{"formula": "gaseous TiCl3(NC4H8)⁺", "case": "doublet, cation of: trichloro(pyrrolidino)titanium", "xc": "ωB97X-D3(BJ)", "remark": "the ion is at best metastable", "Hirshfeld charge on the Ti atom [e]": 0.52, "Hirshfeld charge on each Cl atom [e]": -0.03, "Hirshfeld charge on the pyrrolidino ligand [e]": 0.55, "Hirshfeld spin population on the Ti atom": 0.03, "Hirshfeld spin population on each Cl atom": 0.02, "Hirshfeld spin population on the pyrrolidino ligand": 0.93}
{"formula": "gaseous WCp", "case": "name: (cyclopentadienyl)tungsten", "xc": "ωB97M-V//ωB97X-D3(BJ)", "remark": "not checked against measurements; a ground state's spin is unsure", "anion vertical detachment energy [eV]": 0.77}
{"formula": "combined attack of HF and H3O⁺ on a MoO2(OH)-OMoO2OH cluster representing MoO3 with Mo–O bond rupture in aqueous medium", "case": "extra explicit H2O: 3, etchant: 1 mol/L, preassociated, pathway: metal binds incoming ligand first", "xc": "ωB97M-V/C-PCM//B3LYP-D4", "remark": "this method missed its lab check; the change with temperature is unreliable; rough, as its top isn't a saddle; B3LYP-D4 and ωB97M-V disagree, so the saddle may be misplaced; the metal has fewer neighbors than in many solids, so may react far more easily than its film; the metal may hold too few waters; ωB97M-V's barriers on metals are below measured ones; forms with a further bridge, which can be much lower, were left out", "log10 of the Eyring rate per bond in s⁻¹ (80 °C, 1 mol/L of preassociated etchant)": 2.7}
{"formula": "gas-phase dissociative ionization e⁻ + InH(OiPr) → In(OiPr)⁺ + H + 2 e⁻", "xc": "PBE0-D3(BJ)//ωB97X-D3(BJ)", "remark": "not checked against measurements", "thermochemical threshold energy at 0 K [eV]": 8.94}
{"formula": "(2×1) phase of Cl-covered Si(001)", "case": "reaction PH3(g) + Cl* → PH2* + HCl(g) (exchange with a surface group; the two bonds swap partners) at a surface Si atom, 2.36 nm² supercell", "xc": "r²SCAN+rVV10", "remark": "not checked against measurements; includes a rearrangement after desorption", "overall barrier (largest rise from any state to a later one, desorption included) [eV]": 0.94}
{"formula": "cubic Al (aluminium)", "sg": "#225", "case": "B step (close-packed, with a triangular microfacet) on the (111) surface, not reconstructed, height of one monolayer", "xc": "RPBE on rescaled PBEsol geometries", "remark": "not checked against measurements; not resolved from the numerical error", "step-step repulsion coefficient A (in an energy per length of A/w² for terraces of width w) [meV Å]": -97}
{"formula": "MoO(OH)* on Si-terminated Mo3Si(110)", "xc": "rev-vdW-DF2", "net Bader charge on the adsorbate [e]": -1.21, "work function change on adsorption (one adsorbate per 1.35 nm²) [eV]": -0.06, "highest harmonic wavenumber of the adsorbate [cm-1]": 3561}
{"formula": "MFM capacitor at V = 0 (film: Pca21 HfO2 (001), both electrodes: NbN (111) with N termination)", "case": "thickness 8 cation planes, NaCl-type NbN strained to the film, abrupt single-domain model, cubic fluorite as the polarization reference, plane index starting at the interface that P points away from", "xc": "r²SCAN+rVV10", "remark": "not checked against measurements; an electrode reconstructed", "density of states at the Fermi level in cation plane 1 [per eV per cation]": 0.0016, "density of states at the Fermi level in cation plane 2 [per eV per cation]": 0.00010, "density of states at the Fermi level in cation plane 3 [per eV per cation]": 8.3e-06, "density of states at the Fermi level in cation plane 4 [per eV per cation]": 1.2e-06, "density of states at the Fermi level in cation plane 5 [per eV per cation]": 7.3e-06, "density of states at the Fermi level in cation plane 6 [per eV per cation]": 7.2e-05}